{"formula": "B2CoNi", "sg": "Pmn21, orthorhombic", "xc": "DFT-r2SCAN", "density of electronic states g(E) within roughly 0.2 eV on either side of the Fermi level [states/eV per atom]": 0.420}
{"formula": "ordered Ga0.5Al0.5", "sg": "Cm, monoclinic", "case": "shear strain of +2.25% between the [001] and [010] directions", "xc": "rev-vdW-DF2", "density of electronic states g(E) within roughly 0.2 eV on either side of the Fermi level [states/eV per atom]": 0.390}